First-principles data

Calculations on SrYO2 in P21/m with r2SCAN yield a mean atomic volume of 18.6 Å^3/atom.

Calculations on GaTa5O14 in P2/c (spin polarization neglected) with r2SCAN yield a mean atomic volume of 11.6 Å^3/atom.

With r2SCAN, we obtain for Sr2Sc2Se5 in Cmc21 a calculated bandgap energy of 1.84 eV.

With r2SCAN, we obtain for Au2Si3Bi in P21/m a mass density of 8.70 g/cm3, a decomposition energy ΔEd (compound minus competing phases) of 88 meV per atom, a cohesion energy of 3.78 eV atom⁻¹ and a density of states at the Fermi level of 0.28 per eV per atom.

Calculations on Sr2MoO4 in P21/c with r²SCAN+U yield a mass density of 5.51 g/cm3 and a decomposition energy ΔEd (compound minus competing phases) of 60 meV per atom.

Calculations on molybdenum(V) oxide (Mo2O5) in P-1 with r²SCAN+U yield a mass density of 4.17 g/cm3 and a decomposition energy ΔEd (compound minus competing phases) of 33 meV per atom.

Calculations on Sr2Co2N3 in Pmmm with r2SCAN yield a mass density of 5.32 g/cm3, a cohesion energy of 4.35 eV atom⁻¹ and a density of states at the Fermi level of 0.277 per eV per atom.

Calculations on BiRuO4 in Pbcn with r2SCAN yield a mean atomic volume of 13.6 Å^3/atom.

Calculations on ordered Sn0.5Ge0.5(201) surface in C2/m with r2SCAN yield a surface energy σ of 0.87 J/m2.

With r2SCAN, we obtain for AlN in F-43m a net spin moment of 0.00 Bohr magnetons per atom.

With r²SCAN+rVV10, we obtain for Sr2ThS4 in I-42d a B0 of 69 GPa.

Calculations on Ag3ZrNbS5 in P-1 with r²SCAN+rVV10 yield a net spin moment of 0.00 Bohr magnetons per atom.